Computed values

Q: What does PBEsol on rescaled r2SCAN geometries give for S at a vacancy trap on the Rh sublattice of rhodium aluminide (space group Pm-3m, No. 221) (S next to 8 Al and 5 Rh) (remark: not checked against measurements; the small cell strains the interstitial, raising its energy)?
A: The binding energy of interstitial S to the vacancy (positive if they attract, without zero-point energy) is 3.69 eV and the binding energy of interstitial S to the vacancy (positive if they attract, with zero-point energy from r2SCAN) is 3.73 eV.